DFT results

Crystal & Space group & Method & Remark & Result \\
\hline
trigonal InGaNAs & P3m1 & TPSS & doubtful & Fermi velocity averaged over the Fermi surface 4.788 10⁵ m/s \\
K2TaBiO6 & Fm-3m & GGA-PBE & - & calculated minimum direct energy gap 0.316 eV \\
Cs2S3 & Cmc21 & GGA-PBEsol & - & formation energy per atom -0.88 eV per atom \\
trigonal Ge$_{2}$Sb$_{2}$O$_{5}$ & P-3m1 & rVV10 & - & V/N 15.2 A^3/atom \\